Calculated properties

formula  symmetry  system  theory  remark  formation energy E_f [eV]
YPt9Ga2  P4/mmm  neutral Ga vacancy, 24-atom cell, from the pure elements  SevenNet-l3i5 (machine-learned potential)  -  2.2
ZrTiTe4  P2/m, #10  neutral interstitial nitrogen (N_i), 48-atom cell, from the pure elements  vdW-DF  doubtful: it includes the strain energy of another functional's geometry  0.2
Cu2GeSeTe2  Cmc21  neutral Te vacancy, 36-atom cell, from the pure elements  PBEsol+D3  doubtful: it includes the strain energy of another functional's geometry  1.6
Fe4Pt3Pd  P4/mmm, #123  neutral interstitial hydrogen (H_i), 32-atom cell, from the pure elements  GGA-PBEsol  -  0.0
Ge11Si  P1, #1  neutral antisite silicon on the germanium sublattice (Si_Ge) (site 2 of 6), 36-atom cell, Ge-rich  PET-OMat-S (machine-learned potential)  -  0.0
Sr4TaTi3O12  Im-3m, #229  neutral oxygen self-interstitial (O_i), 40-atom cell, from the pure elements  MACE-MPA-0 (machine-learned potential)  -  0.3
Cu2InSe2S  Cc, #9  neutral antisite sulfur on the selenium sublattice (S_Se) (next to 2 Cu and 2 In), 36-atom cell, from the pure elements  LDA  doubtful: it includes the strain energy of another functional's geometry  -0.3
VW2Si6  C222, #21  neutral vanadium-site vacancy (v_V), 36-atom cell, from the pure elements  GGA-PBEsol  -  3.1
HfNb2VC4  I4/mmm, #139  neutral hafnium-site vacancy (v_Hf), 32-atom cell, from the pure elements  HSE06  doubtful: it includes the strain energy of another functional's geometry  6.5
La8Ir5Ni  I-4, #82  neutral iridium-site vacancy (V_Ir) (site 1 of 2), 28-atom cell, from the pure elements  BEEF-vdW  doubtful: it includes the strain energy of another functional's geometry  1.4
Ga5AlN4As2  Cm, #8  neutral gallium-site vacancy (V_Ga) (site 5 of 5), 36-atom cell, from the pure elements  TM  doubtful: it includes the strain energy of another functional's geometry  3.1
Cs2SnCl6  P-3m1, #164  neutral tin self-interstitial (Sn_i), 27-atom cell, from the pure elements  HSE06  -  0.1